We ran rev-vdW-DF2 on r2SCAN+rVV10 geometries on one Mg atom on a substrate-free GaSe single layer with an isolated Se vacancy in the uppermost Se plane (remark: the same calculation in r2SCAN+rVV10 missed its lab check) and found that its depth of the deepest binding site below the free-atom energy (positive if bound) is 1.48 eV, its transition-state energy relative to the isolated atom, for passage through the sheet is 0.06 eV, its ΔE at the most stable site, relative to an adatom on the defect-free sheet is -1.29 eV and its transition-state energy for passing through the sheet, relative to an adatom on the pristine sheet is 0.25 eV.

We ran transition-state theory on HSE06-D3(BJ)//r2SCAN+rVV10 on H2 adsorbed on a full inhibitor layer of bis(dimethylamino)dimethylsilane (bound by SiMe2(NMe2)2 + H* → SiC4H12N* + C2H7N; 3.1 per nm²) on amorphous Ta$_2$O$_5$ with 4.7 OH per 100 Å² of surface (1.27 nm² cell) (remark: r2SCAN+rVV10 missed its lab check on layers' densities and losses; one patch of a glass that a learned potential made; the slab has a lower form) and found that its decadic logarithm of the molecular desorption rate constant in s⁻¹ at 150 °C is 11.9, its decadic logarithm of the molecular desorption rate constant in s⁻¹ at 250 °C is 11.8, its decadic logarithm of the molecular desorption rate constant in s⁻¹ at 350 °C is 11.7 and its decadic logarithm of the molecular desorption rate constant in s⁻¹ at 450 °C is 11.6.

We ran r2SCAN on r2SCAN+rVV10 geometries on a C atom (bonded to H and 2 N; C-N 1.33 to 1.35 Å) of intact adsorbed 1,2,4-triazole on bare TiN(100) (coverage 0.86 per nm²) and found that its C Bader charge (ground state) is 1.08 e, its Bader charge on core-ionised C, counting the hole's positive charge is -0.29 e and its screening electrons gained by the adsorbate with the core hole (Bader count, which overstates charge transfer) is 0.92.

When bis(cyclopentadienyl)ruthenium adsorbed on a full inhibitor layer of bis(dimethylamino)dimethylsilane (bound by SiMe2(NMe2)2 + H* → SiC4H12N* + C2H7N; 2.1 per nm²) on amorphous SiO$_2$ with 4.1 OH per 100 Å² of surface (1.45 nm² cell) is calculated with rev-vdW-DF2//r2SCAN+rVV10 (remark: not checked against measurements; one patch of a glass that a learned potential made; the slab has a lower form), the E$_{ads}$ of the molecule (negative = bound) is -0.69 eV.

When an isolated pair of neutral C and Cr atoms (lowest electronic state found, head-on collision, by centre-of-mass energy) is calculated with scalar-relativistic ωB97M-V (remark: not checked against measurements), the r$_{min}$(E = 1000 eV) is 0.3306 Å and the r$_{min}$(E = 3000 eV) is 0.2033 Å.

We ran r2SCAN-D4//ωB97X-D3(BJ) on the gas-phase oxidative addition Ru(C2H5)Cp(CO) + SiH2Cl2 → RuH(SiHCl2)(C2H5)Cp(CO) (remark: the same calculation in ωB97M-V missed its lab check on activation energies) and found that its activation enthalpy at 298 K relative to the separated reactants on the singlet surface is 36.5 kJ mol⁻¹.

We ran r2SCAN+rVV10 on butylphosphonic acid adsorbed on amorphous WO$_3$, OH coverage 4.1 nm⁻² (native WOx model) (1.46 nm² cell) (remark: one patch of a glass that a learned potential made) and found that its adsorption-induced change in cell dipole moment, positive with the positive end outward is 0.56 e Å, its zero-point energy correction to the adsorption energy is 0.00 eV and its adsorption entropy from harmonic vibrational frequencies at 250 °C and 1 bar is -226 J/(mol K).

When the reaction Ru(EtCp)2 → C14H17Ru* + H* (by C-H scission; Ru(EtCp)2 = bis(ethylcyclopentadienyl)ruthenium) at a full inhibitor layer of 1,3-dimethylimidazol-2-ylidene (bound by IMe → C5H7N2* + ½ H2; 3.8 per nm²) on pristine Ru(0001) (1.57 nm² cell) is calculated with r2SCAN+rVV10 (remark: not checked against measurements), the reaction energy from the separated reactants to the adsorbed products is 1.84 eV.

We ran LAK on r2SCAN geometries on an O atom (bonded to 1 In and 3 Zn; 3.12 Å from the defect) at an O vacancy (charge +2; the missing O was bonded to 1 Ga and 3 Zn; nearest metals Zn at 2.1 Å, Zn at 2.6 Å, Zn at 2.7 Å, Ga at 2.9 Å and In at 3.5 Å) in InGaZnO$_4$ in the amorphous state (remark: such values missed their lab check; a learned potential made the glass) and found that its ¹⁷O quadrupolar coupling constant C_Q is -1.62 MHz.

We ran PBEsol (partly with r2SCAN force constants) + T-matrix and Boltzmann transport on an Er substitutional in diamond (carbon) ([defect] = 1×10²⁰ cm⁻³, q = -1, ignoring scattering from mobile carriers) (remark: the same calculation in r2SCAN missed its lab check on dopants that give free carriers; from a small supercell, whose images affect the defect strongly) and found that its ⟨τ$_{ph}$-def⁻¹⟩ at 4 THz is 21 ns⁻¹, its ⟨τ$_{ph}$-def⁻¹⟩ at 6 THz is 20 ns⁻¹, its ⟨τ$_{ph}$-def⁻¹⟩ at 8 THz is 35 ns⁻¹, its ⟨τ$_{ph}$-def⁻¹⟩ at 12 THz is 100 ns⁻¹, its ⟨τ$_{ph}$-def⁻¹⟩ at 16 THz is 190 ns⁻¹ and its ⟨τ$_{ph}$-def⁻¹⟩ at 24 THz is 140 ns⁻¹.

We ran r2SCAN+rVV10 on P42/nmc tetragonal ZrO$_2$:(Ga,F), Ga on 6.25% of cation sites, F on 3.12% of anion sites (stress-free, one quasi-random Zr30Ga2O62F2 cell) (remark: not checked against measurements) and found that its shortest pseudocubic lattice parameter is 5.076 Å, its middle pseudocubic lattice parameter is 5.077 Å and its max(a$_{pc}$, b$_{pc}$, c$_{pc}$) is 5.220 Å.

When the reaction AlI* → Al* + I* on Al/Ni-terminated NiAl(110) precovered with 3.2 I per nm² (0.94 nm² cell) is calculated with harmonic transition-state theory on r2SCAN+rVV10//rev-vdW-DF2 (remark: the same calculation in rev-vdW-DF2 missed its lab check on clean surfaces' barriers; the barrier may be too high, as the path starts above the reactants' lowest state; an earlier saddle may be higher), the log10 k$_f$(200 °C) in s⁻¹ is -4.2, the log10 k$_f$(300 °C) in s⁻¹ is -1.2, the log10 k$_f$(400 °C) in s⁻¹ is 0.9 and the log10 of the site-normalized backward rate constant in s⁻¹ at unit coverages, 300 °C is 4.1.

When rutile TiO2 ((100) film strained 25% of the way to the lattice of SnO2, space group Pnn2, the ideal rutile cell's axes) is calculated with PBEsol on r2SCAN+rVV10 geometries (remark: not checked against measurements), the average Born effective charge of Ti along the a axis is 6.22 e, the average Born effective charge of Ti along the b axis is 6.46 e, the ⟨Z*$_{cc}$⟩ of Ti is 7.43 e, the average Born effective charge of O along the a axis is -3.11 e, the average Born effective charge of O along the b axis is -3.23 e and the ⟨Z*$_{cc}$⟩ of O is -3.72 e.

When polar orthorhombic HfO$_2$ (space group 29) with cation-site Al at 6.25% and compensating O vacancies on 1.56% of the O sublattice (stress-free, one quasi-random Hf30Al2O63 cell, uniform polarization reversal through the tetragonal structure) is calculated with r2SCAN+rVV10 (remark: the tetragonal structure is distorted), the mean anion displacement between the two polarization states, relative to the cations is 0.476 Å and the anion effective charge Z$_{eff}$ averaged over its displacement is -1.94 e.

We ran RPBE//rev-vdW-DF2 on the dissociation of adsorbed CH$_2$C(CH$_2$)NH$_2$ into adsorbed CH$_2$C(CH)NH$_2$ and H on Mo/N-terminated β-Mo$_2$N(001) (remark: not checked against measurements; the program warned about an electronic state) and found that its surface reaction energy ΔE, each adsorbate in its own cell is -0.13 eV.

We ran LC-ωPBE-D3(BJ)/SMD//B3LYP-D4 on Ge-H bond cleavage in Ge(SiH$_3$)$_2$(OH)-H (SiGe cluster model) by aqueous HF (3 further explicit waters, etchant at 1 mol/L, associative path) (remark: this method missed its lab check) and found that its Gibbs free energy of association of the separated reactants into the reactant complex at 25 °C is 16.1 kJ mol⁻¹, its ΔG‡(TS1) relative to separated reactants (Ge–F formation + 4 H transfers, 25 °C) is 62.0 kJ mol⁻¹, its ΔG$_{IM}$ relative to the sum of the isolated reactants (adduct intermediate, T = 25 °C) is 10.6 kJ mol⁻¹, its Gibbs free energy of TS2 (Ge–H cleavage and 4 H transfers) relative to the separated reactants at 25 °C is 128.4 kJ mol⁻¹ and its relative free energy of the product complex (PC) at 25 °C, with the sum of the isolated reactants set to zero is 1.7 kJ mol⁻¹.

When bis(ethylcyclopentadienyl)ruthenium adsorbed on a full inhibitor layer of pyridine (bound by pyridine → C5H4N* + ½ H2; 4.7 per nm²) on pristine Cu(111) (1.48 nm² cell) is calculated with r2SCAN+rVV10, the minimum Ru(molecule)–H(inhibitor) distance is 3.03 Å, the Δz of the precursor's Ru from the undisturbed layer's top heavy atom, positive above it is 3.4 Å and the Bader net charge of the adsorbate is 0.02 e.

When a Ga atom (bonded to 4 O; 3.05 Å from the defect) at an O vacancy (charge 0; the missing O was bonded to 1 In and 2 Ga; nearest metals Ga at 1.6 Å, In at 1.6 Å, Ga at 2.7 Å, Ga at 3.0 Å and In at 3.2 Å) in a-In-Ga-O (cation ratio In:Ga = 1:1) is calculated with LAK on r2SCAN geometries (remark: such values missed their lab check; a learned potential made the glass), the NQCC C_Q for Ga-71 is 10.2 MHz.

When the hydrogen interstitial (H$_{i}$) in Ge (in its lowest form at each charge) is calculated with HSE06, the ΔE$_f$ (q = -1, E$_F$ = E$_{VBM}$) at a hydrostatic volume change ΔV/V$_0$ = -1.5% is 28 meV, the ΔE$_f$ (q = -1, E$_F$ = E$_{VBM}$) at a hydrostatic volume change ΔV/V$_0$ = +1.5% is -31 meV, the ΔE$_f$ at -2% biaxial strain in the (001) plane, lowest-energy defect orientation, q = -1, E$_F$ = E$_{VBM}$ is -60 meV, the ΔE$_f$ at +2% biaxial strain in the (001) plane, lowest-energy defect orientation, q = -1, E$_F$ = E$_{VBM}$ is -240 meV, the ΔE$_{form}$ (-1% strain, uniaxial stress ∥ [110], q = -1, E$_F$ at VBM, most stable orientation) is -58 meV and the ΔE$_{form}$ (+1% strain, uniaxial stress ∥ [110], q = -1, E$_F$ at VBM, most stable orientation) is -59 meV.

When Si(CH$_3$)$_2$ adspecies on the Al termination of CuAl$_2$(001) (theta phase) is calculated with rev-vdW-DF2, the shortest interfacial Si–Al bond, adsorbate Si to surface Al is 2.48 Å, the C–H bond length in the adsorbate is 1.10 Å and the C–Si bond length in the adsorbate is 1.90 Å.

We ran PBEsol on Zr(0001) with a single Zr adatom and found that its d$_{min}$(adatom–Zr) at the saddle point of the lowest-energy hopping path is 2.53 Å, its vertical distance above the clean surface's outermost atom at the saddle of the minimum-barrier hop is 1.96 Å and its magnitude of the Hirshfeld atomic spin population N↑ − N↓ of the adatom at the easiest hop's saddle point is 0.00 μB.

We ran r2SCAN on O vacancy with added N near the amorphous Al$_2$O$_3$/amorphous In$_3$GaZn$_2$O$_8$ interface (0.4 Å into the amorphous Al2O3 from interface 2) (remark: one site in one model; includes a wider rearrangement of the stack; not checked against measurements) and found that its binding energy with respect to atomic N (positive = exothermic binding), q = +1 → +1 is 3.51 eV and its binding energy with respect to atomic N (positive = exothermic binding), q = 0 → 0 is 4.35 eV.

When P randomly substituted for Al in cubic Al in Fm$\bar{3}$m (2.9 per 100 lattice sites, atoms at rest, averaged over directions) is calculated with PBEsol + Kubo-Greenwood (remark: not checked against measurements), the residual electrical resistivity is 5.9 μΩ·cm and the residual resistivity per unit defect concentration is 2.0 μΩ cm per % of sites.

We ran PBEsol + Boltzmann transport with a constant relaxation time on LuAlB4 in Cmmm (r2SCAN structure, axes c < a < b) (remark: the same calculation in r2SCAN missed its lab check on Hall coefficients for a constant mean free path; so anisotropic that a polycrystal's value can lie far from the mean) and found that its ordinary R$_H$ at 295 K (H ∥ a, low-field limit, negative if electron-like) is -0.708 ×10⁻¹⁰ m³/C, its 295 K ordinary Hall coeff. (low field, B along b, − for electrons, + for holes) is 2.95 ×10⁻¹⁰ m³/C, its ordinary part of the weak-field Hall coefficient at 295 K for H//c (R$_H$ < 0 if electron-like) is -6.24 ×10⁻¹⁰ m³/C and its ordinary Hall coefficient R$_0$ in the weak-field limit at 295 K, averaged over directions (negative for electron-like carriers) is -1.33 ×10⁻¹⁰ m³/C.